1. clean InN(000-1) surface with indium adatoms in a (2×2) arrangement, reaction GeH4(g) → GeH3* + H* (dissociative adsorption; GeH3 goes to the In adatom and H to the N rest atom) at an adatom and the nearest rest atom (bare In and bare N), surface cell area 1.30 nm²: RPBE//r²SCAN+rVV10 (remark: not checked against measurements) adsorption energy before reaction, E(adsorbed) − E(separated) 0.13 eV, reaction energy ΔE, separated reactants → product -2.76 eV
2. red copper oxide [Pn-3m], N interstitial (N_i), lowest-energy structure on the migration pathway: GGA-PBEsol (remark: a rival form or path lies close; the supercell may bias an open shell's anisotropy; not checked against measurements) minimum principal component of the elastic dipole tensor, charge state +1, Fermi level at the valence band maximum (positive for expansion) 0.1 eV, elastic dipole tensor, middle principal component, q = +1, EF at VBM, positive if the defect expands the lattice 0.8 eV, largest principal value of the elastic dipole tensor in charge state +1 with the Fermi level at the VBM (positive for lattice expansion) 3.0 eV
3. hydrogen-occupied oxygen vacancy (one H) in a-In-Sn-Zn-O, metal atomic ratio In:Sn:Zn = 1:1:1, site-averaged, EF at the CBM, relative to ½O2 and ½H2: HSE06 hybrid DFT (remark: a learned potential made the glass; not checked against measurements) E_f (q = +1) 2.92 eV
4. polar orthorhombic (Pca21) ZrO2 with Se on 1.56% of the anion sites, stress-free, Zr32O63Se cell, uniform polarization reversal with oxygen crossing the cation planes, through Pbcm: DFT-LDA (remark: not checked against measurements) ferroelectric switching barrier 111.9 meV per formula unit, E_reversed − E_initial (dopants fixed in place) 0.1 meV per formula unit, half the switched polarization along c 62.6 μC/cm2
5. wurtzite gallium mononitride, Cd–vacancy complex (CdGa–VGa), μ_tot(q = 0) = 2 μB, μ_tot(q = -1) = 3 μB, q = 0 in a metastable atomic configuration: HSE06 hybrid DFT (remark: the same atoms are lower as another defect; may be a broken-symmetry spin state; the spin is unsure; such energies were too low in their lab check) vertical emission energy for radiative electron capture at charge state 0 1.75 eV, E_abs for electron photoemission to the conduction band from q = -1 (vertical) 2.69 eV, Eem^vert (h⁺ capture, initial q = -1) 0.53 eV, Franck-Condon photoionization energy for hole release from charge 0 1.46 eV
6. VSi2 [P6222], C40 structure, in shear on (0001) along [-12-10], other stresses relaxed: GGA-PBEsol true shear stress τ at γ = 1.4% 1.95 GPa, true shear stress τ at γ = 3.5% 4.86 GPa, true shear stress τ at γ = 7% 9.64 GPa, true shear stress τ at γ = 10.5% 14.2 GPa, true shear stress τ at γ = 14% 18.4 GPa, true shear stress τ at γ = 17.5% 21.8 GPa
7. aluminium antimonide [F-43m], Nb on the Al site (NbAl): r²SCAN+rVV10 with HSE06 band edges (remark: spin-orbit coupling matters here, and is left out; less sure for a partly filled d or f shell) (0/+1) defect level above the top of the valence band 0.24 eV, (0/+1) defect level below the bottom of the conduction band 1.52 eV, (-1/0) defect level above the top of the valence band 1.42 eV, (-1/0) defect level below the bottom of the conduction band 0.33 eV
8. amorphous gallium-zinc oxide (5:1 Ga:Zn), O atom (bonded to 3 Ga at 1.83 to 1.89 Å) (the higher in coupling of 2 such), quenched structure 6, no defects: HSE06 on r²SCAN geometries (remark: such values missed their lab check; a learned potential made the glass) ¹⁷O QCC (C_Q) 6.33 MHz
9. HfO2:La (Pca2₁, 6.25% cation-site substitution, 1.56% of O sites vacant for charge balance), -1% biaxial strain relative to the polar phase's (111) plane, lowest-energy orientation for this phase, one Hf30La2O63 SQS cell: GGA-PBEsol (remark: not checked against measurements) relative energy (polar Pca2_1 film = 0) 0.0 meV per formula unit
10. MoP [P-6m2], Ge migration by the vacancy mechanism, on Mo's site, paired with a vacancy of Mo: RPBE on r²SCAN geometries (remark: not checked against measurements; a structure wasn't relaxed in its final electronic state) vacancy–solute binding energy, positive for attraction 0.30 eV
11. Ga7AlAs8 [F-43m], Rh on the Al site (RhAl), atomically ordered alloy: r²SCAN with HSE06 band edges (remark: a charge may not be stable) most positive thermodynamically stable charge state 2 e, lowest stable net charge -2 e
12. MoCl4* → MoCl3* + Cl* on Mo(321) precovered with 12.6 NH/nm², 1.11 nm² surface supercell: r²SCAN+rVV10//rev-vdW-DF2 (remark: the same calculation in rev-vdW-DF2 missed its lab check on clean surfaces' barriers; any barrier to entering the layer is left out) transition-state energy relative to the gas-phase reactant -3.91 eV